r²SCAN gives RbNF6 [R-3] a ⟨V_Bader⟩(Rb) of 25.1 Å^3, a ⟨V_Bader⟩(N) of 3.7 Å^3 and a ⟨V_Bader⟩(F) of 13.2 Å^3.